First-principles data

| Compound | Symmetry | Case | Theory | Remark | Result |
|---|---|---|---|---|---|
| Al$_7$BN$_8$ | Cm, #8 | Be$_\text{B}$ defect, ordered alloy, elemental reference states for all atomic chemical potentials | HSE06 hybrid DFT | not checked against measurements | defect formation energy at mid-gap -1.01 eV; ground-state defect charge for E$_F$ − E$_V$ = E$_g$/2 -1 e; defect formation energy of the 0 charge state for E$_F$ at the valence band edge 0.75 eV; defect formation energy of the -1 charge state for E$_F$ at the valence band edge 1.52 eV |
| rhombohedral Sb2Te3 | R-3m | Ga on Sb's site, with the pure elements as reservoirs | r2SCAN+rVV10 with HSE06 band edges | an unsure finite-size correction; not checked against measurements | defect formation energy at mid-gap -0.11 eV; ground-state defect charge for E$_F$ − E$_V$ = E$_g$/2 -2 e |